DFT results

BaLa$_2$Mg$_3$ [P4/mmm] | r2SCAN | cell volume per atom 34.6 Å3/atom
AcLa$_2$Na$_3$Te$_6$ [C2/m] | PBEsol | cell volume per atom 34.2 Å3/atom
CdMg$_4$SSe$_4$ [I$\bar{4}$m2] | HISS | cell volume per atom 25.8 Å3/atom
AsCa$_2$PS$_6$ [R3], +1% biaxial strain in the (0001) plane | MACE-MPA-0+D3(BJ) (machine-learned potential) | cell volume per atom 23.2 Å3/atom